r2SCAN+rVV10 predicts that a-InGeO$_{x}$ (In:Ge = 92:8) (remark: a learned potential made the glass) has a density of 6.697 g/cm3, a Young's modulus of 99.6 GPa, a mean coordination of the cations of 5.50, a bond length (mean) of 2.142 Å and a formation energy per atom (E$_{form}$) of -1.78 eV atom⁻¹.
r2SCAN+rVV10 predicts that a-Si$_{0.62}$Ca$_{0.29}$P$_{0.09}$O$_{x}$ (remark: a learned potential made the glass) has a density of 2.592 g/cm3, a Young's modulus of 63.5 GPa, a mean coordination of the cations of 4.59, a bond length (mean) of 1.904 Å and a formation energy per atom (E$_{form}$) of -3.05 eV atom⁻¹.